Calculated properties

isolated Ni adatom on strained Ru(0001) (in-plane εxx = εyy = −1.5%) | RPBE (remark: the same calculation in r2SCAN+rVV10 missed its lab check on metal adatoms) | ΔE_ads from the free atom (negative = exothermic): -3.567 eV